Calculated properties

r2SCAN+rVV10 predicts that a cluster of 2 tantalum atoms on an octahedrally coordinated (1T) HfS2 monolayer (lowest total energy among the structures sampled, no cluster-surface reaction) (remark: this method missed its lab check; rests on an intact structure that is metastable against reacting with the surface) has a binding energy per atom against isolated adatoms (positive if bound) of -0.39 eV, an energy to detach one atom as an isolated adatom of -0.78 eV, an energy per atom relative to the bulk metal of 3.51 eV and a binding energy per atom against free atoms (positive if bound) of 4.79 eV.

ωB97M-V//ωB97X-D3(BJ) gives the gas-phase dissociative ionization e⁻ + PGMEA → CH3OCH2CH(O)CH3 + CH3CO⁺ + 2 e⁻ (parent molecule: 1-methoxy-2-propyl acetate) a thermochemical threshold energy at 0 K of 11.15 eV.

PBE0-D3(BJ) gives the gas-phase reaction BMe2(OAc) → BMe2 + OAc (remark: not checked against measurements) a bond dissociation enthalpy at 298 K of 535.7 kJ/mol and a reaction entropy at 298 K and 1 bar of 209 J/(mol K).

r2SCAN-D4//ωB97X-D3(BJ) gives the gas-phase dissociative electron attachment e⁻ + CFClBr → CClBr + F⁻ (remark: not checked against measurements) a thermochemical threshold energy at 0 K of 1.12 eV.

binary-encounter-Bethe (BEB) theory on Hartree-Fock orbitals with an ωB97M-V threshold predicts that gaseous SiF2(OEt) (name: ethoxodifluorosilicon) (remark: not checked against measurements) has a peak total electron-impact ionization cross section of 10.4 Å² and an electron energy at the peak of the ionization cross section of 93 eV.

r2SCAN ΔSCF on r2SCAN+rVV10 geometries gives a C atom (in C7H12HfNO2; bonded to 3 H and N; one of 2 alike) of the adsorbed product of the step O-Hf(C5H5)(NMe2)2* + H2O2 → O-Hf(C5H5)(NMe2)(OOH)* + HNMe2 (earlier: HfCp(NMe2)3 binds at O-H and loses NMe2 as HNMe2) on OH-terminated α-cristobalite SiO2(101) bearing 4.9 single Si–OH groups per square nanometer (coverage 0.61 × 10¹⁴ cm⁻²) (remark: not checked against measurements; the product may have lower forms) a core-level C 1s binding-energy shift (relative to C bonded to 3 H and N in gaseous HfCp(NMe2)3) of 0.00 eV, an initial-state part of the C 1s shift (relative to C bonded to 3 H and N in gaseous HfCp(NMe2)3) of 0.37 eV and a final-state (screening) part of the C 1s shift (relative to C bonded to 3 H and N in gaseous HfCp(NMe2)3) of -0.37 eV.

r2SCAN+rVV10 gives bis(cyclopentadienyl)dihydridomolybdenum adsorbed on a full inhibitor layer of acetic acid (bound by AcOH → C2H3O* + O* + ½ H2; 3.9 per nm²), less one molecule per cell, on clean Mo(110) surface (surface cell area 1.54 nm²) (remark: not checked against measurements) a molecular adsorption energy (negative if bound) of -1.20 eV.

ωB97X-D3(BJ) predicts that the transition state of the gas-phase ligand exchange Ni(tmeda)Cl2 + SiH2Cl2 → NiH(tmeda)Cl + SiHCl3 (triplet path; tmeda: tetramethylethylenediamine) has a magnitude of the imaginary frequency of 32 cm-1, a Ni-Si distance (additional bond between the two reactants) of 2.79 Å, a Ni-Si Mayer bond order (additional bond between the two reactants) of 0.19, a total Hirshfeld charge on the first reactant's atoms of 0.24 e and a net spin population on the first reactant's atoms of 1.91.

r2SCAN-D4//ωB97X-D3(BJ) predicts that the gas-phase ion-pair formation e⁻ + SiH2Ph → SiH2⁻ + Ph⁺ + e⁻ (remark: not checked against measurements) has a thermochemical threshold energy at 0 K of 10.27 eV.

r²SCAN gives the N_S-P_S associate in 2H-MoS2 (space group P63/mmc, #194) (2H polytype, at the measured lattice, charge 0, atom: N with 3 Mo at 2.00 Å and 1 P at 2.02 Å, part of the defect) a Bader charge of N (ground state) of -1.20 e.

r2SCAN + T-matrix and Boltzmann transport predicts that an As_Al center in alpha-Al2O3 (space group R-3c, #167) (1E20 defects/cc, defect charge +2, free-carrier scattering off) (remark: this method missed its lab check on dopants that give free carriers; the defect's scattering is probably a little low) has a lattice thermal conductivity at 300 K (perpendicular to c) of 32.3 W/(m K) and a lattice thermal conductivity at 300 K (along c) of 33.4 W/(m K).

PBEsol ΔSCF on r2SCAN+rVV10 geometries gives a Cl atom (bonded to Si of the surface) of reacted ClF3 (split into Cl (on Si) and 3 × F (on Si)) on NiSi(010) (clean surface, Pnma indexing, b = shortest axis) (coverage 0.89 × 10¹⁴ cm⁻²) (remark: its lab check passed, but had no case like this; the thin slab distorts; the surface is metastable, as it has a lower form; other products may be lower) a core-level Cl 2p3/2 binding energy (from the Fermi level, calibrated to one measured line) of 198.42 eV.

r2SCAN+rVV10 on rev-vdW-DF2 geometries gives an ordered monolayer of the sulfonic acid C4H10O3S (R-SO3H → RSO3* + H*, R = butyl, H* on a surface anion) on clean monoclinic HfO2(-111) (remark: this kind of calculation missed its lab check) a packing density with the lowest energy per molecule (out of 2.29 and 4.58) of 2.29 molecules/nm².

scalar-relativistic ωB97M-V gives a two-atom system of uncharged Zr and Ag in free space (lowest unrestricted SCF solution located) (remark: unlike r2SCAN's) a net number of unpaired spins (0.4 Å apart) of 1, a net number of unpaired spins (0.45 Å apart) of 3 and a net number of unpaired spins (0.6 Å apart) of 3.

r2SCAN+rVV10 gives HBr on hydroxyl-covered wurtzite ZnO (10-10) with μ1-OH, bridging OH and H2O densities of 3.0, 3.0 and 3.0 nm⁻², respectively (coverage 0.75 per nm², reacted: split into Br (unbound) and H (on O), 1 Br-H bond opened) (remark: not checked against measurements) a reactive adsorption energy from the gas (negative if exothermic) of -1.41 eV.

PBE0-D3(BJ)/SMD//B3LYP-D4 with no outer waters gives the aqueous conversion of [Cu(SO4)2(H2O)4]²⁻ (octahedral, doublet, ligand bound by 2 sulfuryl O) to [Cu(SO4)2(H2O)2]²⁻ (square pyramidal, doublet, ligand bound by 3 sulfuryl O) (balanced by liquid water; ligand, in any protonation state: sulfate) (remark: not checked against measurements) a standard Gibbs energy change at 25 °C of -9.3 kJ/mol.